Simulation summary

amorphous ternary oxide containing indium and gallium in a mole ratio of 1 to 1, In atom (bonded to 5 O; 3.61 Å from the defect) at interstitial H (charge +1; as a hydroxyl; nearest metals In at 2.7 Å, In at 2.7 Å, In at 2.8 Å, Ga at 3.0 Å and Ga at 3.4 Å) / HSE06 on r2SCAN geometries (remark: such values missed their lab check, which had only other elements; a learned potential made the glass) / ¹¹⁵In nuclear quadrupole coupling constant (C_Q): 261 MHz
bare tetragonal SrTiO3(001), SrO-ended, ordered monolayer of C6H6O (R-OH → RO* + H*, R = phenyl, H* on a surface anion), surface density 2.2 molecules per nm², 2 in each cell / BEEF-vdW on rev-vdW-DF2 geometries (remark: this kind of calculation missed its lab check; such changes were mostly too negative) / coating-induced work function change Δφ from the vacuum level shift under flat-band conditions: 1.76 eV
diamond cubic silicon (Fd-3m, #227), Se–In defect pair (Se_Si–In_Si), charge 0, spin 1/2, about C3v symmetry, nucleus: Si with 3 Si at 2.34 Å and 1 Se at 2.48 Å, with the most spin, mean of 3 alike / HSE (remark: probably depends on the cell's size) / site spin magnetisation (Voronoi-cell integration): 0.121 electrons / spin-up minus spin-down s occupation in the atom's PAW sphere: 0.004 electrons / Np↑ − Np↓ in the atom's PAW sphere: 0.040 electrons / Nd↑ − Nd↓ in the atom's PAW sphere: 0.001 electrons
disilicon dinitride oxide (Cmc21, #36), substitutional Sb impurity at the Si site (Sb_Si), net magnetization 0 μB (q = +1), 1 μB (q = 0) / DD-r2SCAN (remark: such values missed their lab check) / FWHM at 0 K of the luminescence from electron capture by a centre of charge +1: 0.52 eV / emission bandwidth at 0 K for hole capture by a center of charge 0: 0.63 eV
NO* + * → N* + O* on Ir(100), with * a surface site / RPBE//rev-vdW-DF2 (remark: not checked against measurements) / energy of reaction with all species adsorbed separately: -0.39 eV
HBr adsorbate on Si-terminated Mo3Si(110) bearing 7.4 Br atoms nm⁻², surface cell area 1.35 nm² / rev-vdW-DF2 / Bader charge on the adsorbate (net): -0.02 e / Δφ on adsorption: 0.17 eV / highest harmonic vibrational frequency of the adsorbate: 2286 cm⁻¹
α-cristobalite SiO2(101) with a single-silanol density of 4.9 nm⁻², gain peak (mostly the bend of OH bonded to Si and Zn) in the infrared difference spectrum (after less before, reacting groups only, field normal to the surface, 20 cm-1 line width) of the step Zn-O-H* + Hf(NMe2)4 → Zn-O-Hf(NMe2)3* + HNMe2 (earlier: ZnMe2 binds at O-H and loses Me as CH4, then H2O replaces the grafted group's Me with OH, releasing CH4), cell area 1.6 nm² / r2SCAN+rVV10 (remark: not checked against measurements; the product may have lower forms) / height-matched single-line IR intensity gained per simulation cell: 28 km/mol
hydroxyl-covered (0001) face of alpha-Al2O3 bearing 15.3 bridged OH groups per square nanometre, C atom (in C2H6AlO; bonded to 3 H and Al) of the adsorbed product of the step O-AlMe2* + H2O2 → O-AlMe(OMe)* + H2O (earlier: AlMe3 monomer binds at O-H and loses Me as CH4), at a coverage of 0.73/nm² / r2SCAN ΔSCF on r2SCAN+rVV10 geometries (remark: its lab check passed, but had no case like this; the product may have lower forms) / C 1s binding energy (referenced to the vacuum level of the adsorbate-free surface, calibrated to one measured line): 287.77 eV